| Crystal | Symmetry | System | Theory | Remark | Resonant phonon-scattering frequency [THz] |
|---|---|---|---|---|---|
| 4H-SiC | P63mc | Ca on Si's site, 4H polytype, quasi-cubic (k) Si site, charge -2 | r2SCAN + T-matrix | not checked against measurements; the defect's scattering is probably a little low; a weak resonance can come from the cell's size | 5.0 |